Q: What does HSEsol+SOC give for hexagonal Al2Ti [P6_3/mmc]?
A: The theoretical bandgap energy is 0.00 eV.

Measurements on unstrained SZn (zincblende, F-43m) find a band gap of 3.68 eV (300 K).
Q: What does hybrid DFT (HSE06) give for cubic SZn (uniaxially strained by -2% along [001])?
A: The theoretical bandgap energy is 3.19 eV.

Task: estimate the DFT (LDA) result for Nb2SeS3 [Cm].
Answer: theoretical bandgap energy 0.00 eV

Task: estimate the DFT (LDA) result for tetragonal AsBaHHg [P4/nmm] ((001) biaxial strain, ε = -0.5%).
Answer: theoretical bandgap energy 0.00 eV